{"formula": "Ga2PN", "sg": "#115", "xc": "DFT (r2SCAN)", "remark": "doubtful: it includes the strain energy of another functional's geometry", "E_mix (ref. GaN and GaP, both F-43m) [meV per atom]": 252.7}